Computed values

formula, symmetry, case, method, density of states at the Fermi level [states/(eV atom)]
rhombohedral CaSi2, "R-3m, #166", "randomly located calcium vacancy defects (V_Ca), c = 6.1/100 per lattice site, or 18% relative to Ca sites only", PBEsol, 0.22